First-principles data

[DD-PBE0 on HSE06 geometries] 4H-silicon carbide, magnesium–carbon defect pair (Mg(Si)–C(Si)), 4H polytype, charge +1, spin 3/2, on the hexagonal site of Si and the quasi-cubic site of Si, about Cs symmetry, nucleus: Mg with 4 C at 2.13 to 2.24 Å, part of the defect, 3.02 Å from the atom with the most spin (remark: the isotropic part lacks core polarization): isotropic HFCC of magnesium-25 = 6.75 MHz, ²⁵Mg axial hyperfine parameter b (A∥ = a + 2b) = 0.85 MHz
[r2SCAN on HSE06 geometries] B1 magnesium oxide, vacancy–nitrogen defect pair (Vac(O)–N(O)), charge +2, spin 1/2, about C2 symmetry, nucleus: Mg with 5 O at 2.03 to 2.11 Å and 1 N at 2.19 Å, 2.19 Å from the atom with the most spin, mean of 2 alike (remark: the isotropic part lacks core polarization): isotropic HFCC of magnesium-25 = -3.18 MHz, ²⁵Mg axial hyperfine parameter b (A∥ = a + 2b) = -1.88 MHz
[DD-PBE0 on HSE06 geometries] C (carbon) (space group Fd-3m), silicon–magnesium defect pair (Si(C)–Mg(C)), charge +1, spin 1/2, about Cs symmetry, nucleus: Mg with 9 C at 1.82 to 2.12 Å and 1 Si at 2.23 Å, part of the defect, 1.85 Å from the atom with the most spin (remark: probably depends on the cell's size; the isotropic part lacks core polarization): isotropic HFCC of magnesium-25 = 0.83 MHz, ²⁵Mg axial hyperfine parameter b (A∥ = a + 2b) = -1.88 MHz